Simulation summary

Compound  Case  Functional  Lowest zone-center optical phonon frequency (negative if imaginary) [cm^-1]  ε_∞ (isotropic average)  Directionally averaged long-wavelength refractive index
α-BeBr2  +3% strain along the [001] axis, no transverse cell relaxation  PBE+D3(BJ)  49.16  3.058  1.749